Calculated properties

We ran r2SCAN on Cu5AlGe in P4/mmm and found that its average Bader charge of Cu is -0.28 e, its average Bader charge of Al is 1.50 e and its average Bader charge of Ge is -0.12 e. We ran r2SCAN on Sc₂FePd in P4/mmm, #123 and found that its reflectance (λ = 450 nm) is 42 %, its reflectance (λ = 550 nm) is 49 %, its reflectance (λ = 633 nm) is 58 % and its reflectance (λ = 650 nm) is 59 %. When RbK₂MoO₄ in Fmm2, #42 is calculated with r2SCAN+U, the distance to the convex hull is 13 meV per atom and the theoretical density is 3.45 g/cm³. We ran r2SCAN on YScIn₂ in P4/mmm, #123 and found that its Sc–In nearest-neighbor distance is 3.23 Å and its Y–In nearest-neighbor distance is 3.23 Å.